compound; space group; theory; minimum optical phonon frequency ω_min at the Γ point (imaginary modes negative) [cm^-1]
orthorhombic Ba₂CuSe₃; Immm; GGA-PBEsol; 49.61